Relaxed structures from a DFT study of As on O's site at the threading mixed (a+c) dislocation in ZnO (P63mc)

They can include metastable forms and reference structures, such as a clean host or a free molecule. Learned potentials proposed many of the starting structures, and made any amorphous part.

The defect in the dipole's cell (AsO335Zn336, charge -1), relaxed in r2SCAN:
672
Lattice="19.4025 -19.5811 2.2742 19.1206 19.5811 -3.3933 0 0 10.4225" pbc="T T T"
O 17.103 12.098 -2.02
O 23.552 12.125 -1.979
O 15.597 14.985 -1.972
O 21.904 9.296 -1.945
O 20.346 12.102 -1.927
O 18.888 14.914 -1.831
O 22.128 14.927 -1.818
Zn 28.343 7.582 -1.702
Zn 13.817 10.272 -1.67
Zn 26.713 10.289 -1.59
O 17.65 17.721 -1.618
O 20.864 17.714 -1.613
Zn 15.461 13.056 -1.476
Zn 25.169 7.491 -1.372
Zn 17.023 10.201 -1.431
Zn 23.515 10.262 -1.368
Zn 25.169 13.076 -1.394
Zn 26.926 4.754 -1.265
Zn 18.699 7.413 -1.305
Zn 21.961 7.455 -1.256
Zn 20.28 10.226 -1.323
Zn 18.711 13.013 -1.306
Zn 21.954 13.041 -1.279
Zn 17.247 15.817 -1.193
Zn 20.525 4.665 -1.089
Zn 23.76 4.679 -1.108
Zn 20.508 15.822 -1.132
Zn 35.774 0.903 -1.015
Zn 31.762 3.274 -0.995
Zn 28.938 2.129 -0.903
Zn 19.268 18.617 -0.901
Zn 32.798 0.904 -0.786
Zn 19.359 1.908 -0.813
Zn 22.561 1.903 -0.805
Zn 25.767 1.915 -0.84
O 33.124 4.79 -0.815
Zn 30.646 -0.554 -0.715
Zn 21.329 -0.887 -0.476
Zn 24.522 -0.893 -0.489
Zn 27.69 -0.813 -0.494
O 8.446 1.939 -0.522
O 11.648 1.883 -0.538
Zn 34.688 3.741 -0.442
O 7.219 4.7 -0.296
Zn 26.584 -3.669 -0.16
Zn 13.008 0.561 -0.222
O 31.691 -4.413 -0.133
O 10.549 4.617 -0.133
O 9.028 7.465 -0.092
Zn 29.871 -3.564 0.035
Zn 3.643 0.914 0.02
Zn 6.841 0.932 0.006
Zn 10.023 0.878 -0.005
O 10.696 10.299 0.048
Zn 17.044 -3.724 0.147
Zn 28.384 -6.443 0.151
Zn 5.588 3.729 0.237
O 12.308 7.372 0.16
Zn 8.833 3.71 0.3
O 13.955 4.395 0.346
O 28.296 7.528 0.262
O 13.871 10.29 0.325
Zn 7.363 6.534 0.427
O 26.662 10.301 0.377
Zn 31.618 -6.348 0.46
Zn 12.124 3.569 0.509
O 15.474 7.351 0.48
O 15.508 13.095 0.512
O 12.353 -4.69 0.64
As 30.307 4.307 0.563
Zn 10.596 6.46 0.596
O 25.153 7.471 0.596
O 17.06 10.22 0.556
O 23.493 10.278 0.605
O 25.116 13.121 0.578
Zn 15.597 -6.533 0.682
O 33.839 -1.752 0.68
O 26.792 4.661 0.701
Zn 29.991 6.664 0.654
O 18.725 7.4 0.681
O 21.961 7.445 0.72
O 20.286 10.24 0.657
O 18.722 13.052 0.677
O 21.933 13.079 0.698
O 10.741 -7.441 0.803
O 17.245 4.544 0.777
Zn 12.235 9.264 0.786
Zn 28.341 9.406 0.839
O 17.264 15.883 0.797
Zn 33.326 -3.687 0.879
O 20.521 4.623 0.895
O 23.708 4.648 0.867
Zn 13.827 6.317 0.931
O 20.489 15.881 0.851
Zn 14.053 -3.873 1.042
O 35.741 0.998 0.97
O 28.825 1.711 1.049
Zn 13.802 12.177 0.952
O 32.562 1.234 1.109
O 25.759 1.838 1.148
Zn 15.403 9.253 1.065
O 19.228 18.684 1.078
O 7.581 -7.442 1.196
Zn 12.428 -6.553 1.219
O 9.289 -4.668 1.212
O 30.631 -0.696 1.227
O 16.165 1.714 1.182
O 19.374 1.832 1.172
O 22.572 1.846 1.178
Zn 26.806 6.567 1.15
Zn 25.132 9.348 1.16
Zn 17.072 12.089 1.199
Zn 15.575 14.925 1.23
Zn 17.077 6.467 1.254
Zn 18.659 9.291 1.253
Zn 21.911 9.327 1.29
Zn 20.333 12.101 1.304
Zn 23.563 12.13 1.259
Zn 10.818 -9.289 1.408
Zn 35.502 -0.926 1.402
Zn 15.576 3.622 1.355
Zn 28.23 3.58 1.417
Zn 20.349 6.526 1.389
Zn 23.589 6.546 1.36
Zn 18.871 14.883 1.393
Zn 22.113 14.906 1.414
O 6.189 -4.625 1.473
O 11.322 -1.936 1.516
O 14.917 -1.386 1.546
O 21.344 -0.962 1.507
O 24.542 -0.97 1.494
O 27.677 -1.043 1.476
O 34.519 3.862 1.513
O 18.126 -1.017 1.56
Zn 18.887 3.726 1.564
Zn 22.126 3.733 1.61
Zn 25.276 3.721 1.556
Zn 17.636 17.658 1.608
Zn 20.841 17.675 1.616
Zn 9.242 -6.55 1.71
O 4.952 -1.83 1.747
O 8.155 -1.815 1.655
Zn 32.5 -0.763 1.676
O 12.965 0.586 1.734
Zn 30.61 1.316 1.74
Zn 10.942 -3.825 1.764
O 23.356 -3.761 1.792
O 26.607 -3.807 1.832
Zn 34.228 1.958 1.816
O 23.361 -14.886 1.947
O 20.143 -3.757 1.865
Zn 27.309 0.834 1.898
Zn 17.818 0.908 1.931
Zn 20.98 0.941 1.914
Zn 24.164 0.927 1.901
O 20.161 -14.889 2.019
O 21.906 -6.551 2.034
O 25.143 -6.567 2.005
O 29.946 -3.697 2.045
O 3.661 0.96 2.001
O 6.867 0.985 1.985
O 10.041 0.956 1.967
O 21.898 -12.119 2.103
O 25.145 -12.106 2.075
O 23.567 -9.34 2.095
O 26.832 -9.32 2.136
O 28.42 -6.509 2.138
O 16.977 -3.868 2.108
Zn 7.811 -3.702 2.091
Zn 14.848 0.632 2.102
O 17.047 -14.84 2.209
O 20.342 -9.342 2.205
O 18.7 -6.584 2.227
Zn 4.614 -3.715 2.23
Zn 22.946 -1.87 2.227
Zn 26.109 -1.931 2.237
Zn 29.349 -1.806 2.199
O 5.605 3.777 2.221
O 31.216 3.987 2.152
Zn 19.845 -18.701 2.331
O 18.69 -12.089 2.273
Zn 19.762 -1.859 2.28
Zn 13.041 -1.447 2.342
Zn 9.815 -0.967 2.345
O 8.873 3.777 2.29
Zn 16.585 -1.961 2.373
Zn 6.573 -0.916 2.427
Zn 32.995 4.69 2.44
O 7.382 6.572 2.41
Zn 21.781 -15.885 2.536
O 17.12 -9.318 2.479
O 31.68 -6.352 2.463
Zn 21.765 -4.655 2.533
Zn 24.968 -4.673 2.508
Zn 3.351 -0.936 2.472
O 12.207 3.67 2.513
O 15.473 -12.063 2.599
O 15.503 -6.518 2.646
Zn 28.268 -4.596 2.623
O 10.636 6.495 2.584
Zn 18.627 -15.911 2.657
Zn 23.533 -13.061 2.67
Zn 25.199 -10.246 2.729
Zn 23.531 -7.463 2.678
Zn 26.776 -7.43 2.714
Zn 18.635 -4.688 2.711
Zn 11.725 1.74 2.682
Zn 2.061 1.852 2.725
Zn 5.269 1.882 2.698
Zn 8.482 1.874 2.711
O 29.83 6.609 2.668
Zn 20.318 -13.076 2.764
Zn 21.977 -10.273 2.769
Zn 28.441 -10.242 2.829
Zn 20.35 -7.474 2.795
O 12.276 9.267 2.782
O 28.247 9.362 2.802
O 13.94 -9.256 2.894
Zn 30.033 -7.381 2.909
O 13.85 -3.649 2.904
O 33.401 -3.593 2.882
Zn 7.233 4.671 2.93
O 13.883 6.314 2.934
Zn 17.134 -13.038 2.99
Zn 18.778 -10.254 2.957
Zn 31.586 -4.442 3.049
O 13.858 12.174 2.953
O 12.336 -11.967 3.096
Zn 17.167 -7.458 3.088
Zn 10.532 4.575 3.079
O 26.7 6.511 3.12
Zn 9.005 7.459 3.128
O 15.447 9.234 3.061
O 25.082 9.315 3.13
O 12.331 -6.483 3.188
Zn 15.509 -4.633 3.198
O 17.117 6.425 3.244
O 18.682 9.27 3.236
O 17.109 12.091 3.19
O 23.552 12.127 3.232
O 15.617 14.966 3.233
Zn 15.59 -10.241 3.298
O 23.546 6.483 3.336
O 21.901 9.299 3.266
Zn 10.654 10.303 3.264
O 20.347 12.104 3.284
Zn 13.952 -13.045 3.423
O 10.725 -9.252 3.375
O 35.449 -0.863 3.38
O 15.647 3.541 3.361
O 28.337 3.684 3.354
O 20.35 6.477 3.37
Zn 12.243 7.362 3.369
O 18.89 14.917 3.381
O 22.129 14.928 3.392
O 25.281 3.654 3.53
Zn 13.841 4.396 3.529
Zn 29.963 4.811 3.456
Zn 28.329 7.546 3.486
Zn 13.818 10.266 3.542
Zn 14.016 -7.422 3.555
O 32.42 -0.646 3.624
O 18.908 3.657 3.554
O 22.123 3.661 3.592
Zn 26.717 10.279 3.624
O 17.639 17.73 3.596
O 20.861 17.716 3.598
O 9.153 -6.486 3.677
O 10.798 -3.692 3.728
O 30.58 1.315 3.708
Zn 15.413 7.343 3.693
Zn 15.468 13.042 3.734
Zn 12.43 -10.145 3.765
O 34.215 2.064 3.776
Zn 25.156 7.493 3.833
Zn 17.024 10.197 3.78
Zn 23.513 10.265 3.843
Zn 25.173 13.072 3.816
Zn 12.511 -4.651 3.889
Zn 33.848 -1.908 3.892
O 17.783 0.834 3.907
O 20.949 0.865 3.893
O 24.134 0.857 3.881
O 27.332 0.862 3.871
Zn 18.695 7.413 3.906
Zn 20.277 10.228 3.889
Zn 18.711 13.015 3.905
Zn 21.955 13.042 3.932
Zn 17.207 4.6 3.989
Zn 26.841 4.764 3.976
Zn 21.951 7.46 3.954
Zn 17.249 15.82 4.018
Zn 10.839 -7.419 4.051
O 7.722 -3.625 4.062
O 14.771 0.577 4.061
Zn 20.507 4.667 4.128
Zn 23.715 4.69 4.12
Zn 20.511 15.823 4.079
O 4.563 -3.655 4.207
O 26.1 -1.959 4.215
O 22.912 -1.932 4.206
O 29.3 -1.901 4.201
Zn 35.733 0.895 4.241
Zn 32.525 1.258 4.202
O 19.844 -18.64 4.313
O 16.588 -2.092 4.348
O 19.717 -1.933 4.257
O 12.957 -1.317 4.304
O 9.725 -0.877 4.33
Zn 28.874 2.031 4.272
Zn 19.265 18.617 4.31
Zn 7.628 -7.444 4.443
O 6.502 -0.843 4.407
Zn 16.149 1.854 4.393
Zn 19.353 1.905 4.4
Zn 22.546 1.899 4.41
Zn 25.728 1.909 4.368
O 21.77 -15.837 4.516
Zn 9.322 -4.702 4.462
O 21.709 -4.697 4.506
O 24.948 -4.696 4.49
O 3.299 -0.872 4.451
Zn 30.632 -0.558 4.452
O 32.849 4.741 4.452
O 18.564 -15.844 4.633
O 23.531 -13.026 4.648
O 28.28 -4.625 4.623
O 20.297 -13.041 4.738
O 21.952 -10.255 4.742
O 25.2 -10.227 4.709
O 23.508 -7.466 4.654
O 26.787 -7.432 4.701
O 18.539 -4.748 4.677
Zn 6.187 -4.649 4.714
Zn 21.323 -0.893 4.737
Zn 24.512 -0.903 4.723
Zn 27.667 -0.899 4.722
O 2.011 1.908 4.703
O 5.225 1.938 4.677
O 8.444 1.94 4.69
O 11.648 1.884 4.674
Zn 34.567 3.792 4.67
O 28.467 -10.226 4.818
O 20.29 -7.486 4.763
Zn 11.242 -2.064 4.76
Zn 14.889 -1.298 4.784
Zn 18.109 -0.907 4.784
O 18.726 -10.243 4.925
O 30.081 -7.382 4.911
Zn 8.118 -1.868 4.887
O 7.216 4.702 4.916
O 17.096 -12.995 4.958
Zn 23.333 -3.699 5.02
Zn 4.924 -1.867 4.978
Zn 13.009 0.563 4.991
Zn 18.268 -17.741 5.084
O 17.075 -7.49 5.055
O 31.691 -4.437 5.077
Zn 20.142 -3.678 5.1
Zn 26.567 -3.714 5.059
O 10.548 4.618 5.079
O 9.027 7.467 5.12
Zn 23.39 -14.917 5.183
Zn 25.129 -6.513 5.242
O 15.35 -4.75 5.152
Zn 29.864 -3.602 5.24
Zn 3.639 0.916 5.233
Zn 6.84 0.934 5.218
Zn 10.023 0.88 5.207
Zn 20.197 -14.93 5.263
Zn 21.932 -12.125 5.344
Zn 25.152 -12.107 5.307
O 15.513 -10.239 5.264
Zn 23.576 -9.313 5.333
Zn 21.914 -6.5 5.271
O 10.694 10.303 5.26
O 13.89 -12.987 5.394
Zn 20.379 -9.32 5.447
Zn 26.815 -9.297 5.364
Zn 28.38 -6.466 5.365
Zn 17.036 -3.735 5.361
Zn 5.582 3.731 5.447
O 30.005 4.73 5.406
O 12.307 7.373 5.372
Zn 17.072 -14.879 5.468
Zn 18.754 -12.109 5.514
O 13.9 -7.484 5.517
Zn 18.739 -6.53 5.472
Zn 8.831 3.712 5.512
O 28.273 7.535 5.451
O 13.87 10.289 5.537
O 13.957 4.396 5.559
Zn 7.362 6.535 5.639
O 26.661 10.302 5.59
O 12.317 -10.213 5.726
Zn 17.189 -9.327 5.721
Zn 31.616 -6.368 5.672
Zn 12.125 3.571 5.721
Zn 31.681 3.707 5.665
O 15.475 7.35 5.691
O 15.509 13.087 5.723
Zn 15.581 -12.106 5.832
O 12.344 -4.71 5.849
Zn 10.595 6.461 5.808
Zn 29.983 6.661 5.805
O 25.141 7.48 5.803
O 17.061 10.217 5.768
O 23.489 10.282 5.816
O 25.115 13.121 5.788
Zn 15.587 -6.558 5.896
O 33.854 -1.786 5.893
O 26.899 4.708 5.942
O 18.727 7.398 5.892
O 21.962 7.444 5.931
O 20.285 10.239 5.868
O 18.721 13.051 5.888
O 21.931 13.081 5.909
O 10.739 -7.466 6.015
O 17.252 4.545 5.99
Zn 12.233 9.265 5.999
Zn 28.34 9.398 6.047
O 17.26 15.881 6.009
Zn 14.017 -9.325 6.141
Zn 33.342 -3.744 6.059
O 32.368 1.811 6.087
O 20.54 4.622 6.111
O 23.758 4.649 6.092
Zn 13.827 6.318 6.143
O 20.488 15.881 6.062
O 35.672 1.01 6.233
Zn 13.799 12.176 6.165
Zn 12.423 -12.063 6.323
Zn 14.048 -3.907 6.251
O 25.783 1.863 6.346
O 28.96 1.971 6.259
Zn 15.402 9.253 6.277
O 19.225 18.682 6.289
O 7.582 -7.451 6.408
Zn 12.423 -6.573 6.432
O 9.29 -4.676 6.424
O 30.647 -0.586 6.436
O 16.167 1.715 6.393
O 19.38 1.832 6.385
O 22.587 1.849 6.392
Zn 26.799 6.617 6.375
Zn 25.127 9.356 6.37
Zn 17.074 12.084 6.413
Zn 15.578 14.909 6.449
Zn 28.545 3.852 6.477
Zn 17.079 6.467 6.467
Zn 18.66 9.289 6.465
Zn 21.91 9.326 6.502
Zn 20.333 12.1 6.515
Zn 23.561 12.133 6.471
Zn 10.816 -9.317 6.62
Zn 35.496 -0.922 6.629
Zn 15.581 3.623 6.567
O 34.578 3.904 6.643
Zn 20.351 6.525 6.603
Zn 23.589 6.547 6.577
Zn 18.87 14.881 6.604
Zn 22.113 14.906 6.626
O 6.191 -4.627 6.685
O 11.323 -1.942 6.728
O 21.351 -0.959 6.72
O 24.555 -0.951 6.703
O 27.714 -0.921 6.692
O 14.923 -1.376 6.762
O 18.13 -1.015 6.771
Zn 32.435 -0.992 6.832
Zn 18.899 3.728 6.775
Zn 22.16 3.738 6.82
Zn 25.371 3.749 6.754
Zn 17.639 17.652 6.822
Zn 20.841 17.673 6.827
Zn 9.245 -6.559 6.92
O 8.156 -1.818 6.867
O 12.964 0.585 6.946
Zn 10.942 -3.831 6.977
O 23.362 -3.751 7.004
O 26.626 -3.751 7.05
O 4.952 -1.83 6.959
Zn 27.418 0.996 7.045
Zn 30.661 1.343 7.018
Zn 34.131 2.017 6.968
O 18.209 -17.678 7.062
O 20.145 -3.755 7.077
Zn 17.822 0.91 7.14
Zn 20.992 0.946 7.124
Zn 24.199 0.95 7.11
O 20.136 -14.89 7.233
O 23.352 -14.885 7.159
O 21.909 -6.546 7.246
O 25.15 -6.544 7.222
O 29.96 -3.651 7.247
O 3.655 0.96 7.214
O 6.866 0.984 7.197
O 10.04 0.954 7.178
O 21.897 -12.117 7.316
O 25.144 -12.102 7.287
O 23.57 -9.331 7.308
O 26.833 -9.31 7.349
O 16.975 -3.869 7.32
Zn 7.814 -3.706 7.302
Zn 14.848 0.634 7.314
O 16.99 -14.816 7.428
O 20.344 -9.339 7.416
O 18.7 -6.583 7.438
O 28.424 -6.487 7.353
Zn 4.617 -3.716 7.441
Zn 22.962 -1.857 7.435
Zn 26.153 -1.858 7.441
Zn 29.35 -1.764 7.393
O 5.608 3.776 7.431
Zn 19.834 -18.697 7.546
O 18.69 -12.086 7.482
Zn 19.768 -1.856 7.49
Zn 13.046 -1.455 7.55
O 8.874 3.777 7.501
Zn 16.589 -1.96 7.581
Zn 9.818 -0.97 7.555
Zn 6.574 -0.918 7.638
O 31.515 3.936 7.603
O 7.384 6.574 7.621
Zn 21.764 -15.881 7.745
O 17.117 -9.317 7.688
O 31.677 -6.35 7.675
Zn 21.772 -4.648 7.742
Zn 24.988 -4.641 7.716
Zn 3.35 -0.937 7.683
O 12.207 3.67 7.725
Zn 33.27 4.9 7.676
O 15.481 -12.065 7.801
Zn 28.283 -4.57 7.834
O 10.637 6.497 7.795
O 29.87 6.761 7.785
Zn 18.579 -15.901 7.855
Zn 23.532 -13.06 7.881
Zn 25.201 -10.242 7.94
Zn 23.538 -7.451 7.888
Zn 26.781 -7.419 7.926
O 15.497 -6.521 7.859
Zn 18.636 -4.686 7.92
Zn 11.725 1.74 7.892
Zn 2.051 1.852 7.932
Zn 5.266 1.882 7.908
Zn 8.481 1.874 7.921
Zn 20.317 -13.076 7.973
Zn 21.98 -10.269 7.979
Zn 28.439 -10.239 8.042
Zn 20.353 -7.47 8.005
O 12.275 9.271 7.994
O 28.252 9.386 8.015
O 13.927 -9.272 8.104
Zn 30.03 -7.378 8.124
O 13.845 -3.651 8.106
O 33.406 -3.617 8.067
Zn 7.235 4.672 8.141
O 13.883 6.316 8.146
Zn 17.142 -13.026 8.216
Zn 18.779 -10.25 8.164
O 13.855 12.181 8.164
O 12.311 -11.995 8.288
Zn 17.167 -7.457 8.298
Zn 31.587 -4.442 8.265
Zn 10.533 4.576 8.29
O 26.735 6.53 8.346
Zn 9.006 7.464 8.339
O 15.445 9.237 8.273
O 25.085 9.313 8.341
O 12.328 -6.486 8.399
Zn 15.507 -4.634 8.409
Zn 30.11 5.002 8.37
O 18.681 9.271 8.448
Zn 15.588 -10.238 8.503
O 28.557 3.856 8.52
O 17.119 6.427 8.456
Zn 10.655 10.312 8.475
Zn 13.957 -13.016 8.571
O 10.722 -9.257 8.584
O 35.438 -0.871 8.605
O 15.65 3.544 8.573
O 20.356 6.478 8.582
O 23.561 6.482 8.551
Zn 12.244 7.365 8.58
O 25.348 3.664 8.727
Zn 13.843 4.397 8.739
Zn 14.009 -7.434 8.76
O 32.4 -0.759 8.754
O 18.918 3.661 8.764
O 22.148 3.667 8.801
O 9.154 -6.488 8.886
O 10.799 -3.695 8.939
Zn 15.414 7.345 8.904
Zn 12.418 -10.172 8.968
O 27.418 0.963 9.028
O 30.753 1.406 9.006
O 34.172 2.057 8.964
Zn 12.512 -4.655 9.102
Zn 33.876 -1.978 9.121
O 17.787 0.839 9.117
O 20.96 0.872 9.104
O 24.164 0.876 9.094
Zn 17.214 4.601 9.198
Zn 10.838 -7.425 9.262
O 7.723 -3.627 9.273
O 14.771 0.582 9.274
O 4.563 -3.655 9.418
O 22.923 -1.92 9.415
O 26.133 -1.902 9.418
O 29.295 -1.855 9.376
O 19.827 -18.64 9.528
O 19.723 -1.925 9.468
O 12.96 -1.319 9.513
O 9.726 -0.879 9.541
O 16.594 -2.083 9.556
O 6.503 -0.844 9.618
Zn 16.152 1.857 9.603
O 21.78 -15.839 9.723
Zn 7.629 -7.443 9.653
Zn 9.323 -4.705 9.672
O 21.717 -4.688 9.717
O 24.966 -4.668 9.698
O 3.299 -0.874 9.662
O 18.591 -15.844 9.828
O 28.294 -4.597 9.831
O 20.304 -13.037 9.947
O 23.536 -13.024 9.859
O 25.205 -10.222 9.92
O 23.518 -7.454 9.864
O 26.794 -7.419 9.912
O 18.546 -4.738 9.886
Zn 6.187 -4.649 9.925
O 2.018 1.907 9.911
O 5.228 1.937 9.887
O 21.959 -10.249 9.952
O 28.469 -10.22 10.03
O 20.297 -7.478 9.973
Zn 11.245 -2.066 9.969
Zn 14.894 -1.293 9.99
Zn 18.114 -0.901 9.995
O 18.736 -10.233 10.133
O 30.083 -7.37 10.124
Zn 8.12 -1.87 10.098
O 17.107 -12.979 10.184
Zn 23.34 -3.689 10.23
Zn 4.925 -1.868 10.19
Zn 18.242 -17.733 10.273
O 17.084 -7.469 10.264
Zn 20.149 -3.671 10.309
Zn 23.396 -14.916 10.393
Zn 25.138 -6.491 10.448
O 15.351 -4.727 10.363
Zn 20.213 -14.928 10.471
O 13.91 -12.855 10.541
Zn 25.155 -12.103 10.518
O 15.533 -10.192 10.468
Zn 23.583 -9.303 10.542
Zn 21.921 -6.492 10.481
Zn 21.939 -12.12 10.554
Zn 26.819 -9.286 10.575
Zn 17.123 -14.876 10.668
Zn 18.772 -12.096 10.73
Zn 20.39 -9.312 10.658
O 13.908 -7.45 10.722
Zn 18.75 -6.517 10.683
O 12.334 -10.146 10.929
Zn 17.213 -9.3 10.935
Zn 15.621 -12.042 11.058
Zn 14.039 -9.283 11.352
Zn 12.486 -11.968 11.564
O 18.23 -17.669 12.252
